Computed values

compound  space group  functional  result
RhIr7  Fm-3m  HSEsol  DOS near E_F (about ±0.4 eV) 0.737 states/eV per atom
AuPt3Ca2Ge4  P-4m2  OFR2  DOS near E_F (about ±0.4 eV) 0.422 states/eV per atom
Al2Sr3Ge2  Immm  HISS  DOS near E_F (about ±0.2 eV) 0.217 states/eV per atom
AlCaGeO4F  C2/c  DFT (PBEsol)  ε_∞ (isotropic average) 3.175; polarization-averaged long-wavelength refractive index 1.782